DFT results

We ran PBE0 on Cd8S6TeSe (space group No. 6) (remark: doubtful: it includes the strain energy of another functional's geometry) and found that its energy of mixing ΔE_mix (reference states: Cd4S3Te and Cd4S3Se, both in space group R3m) is 0.671 meV per atom.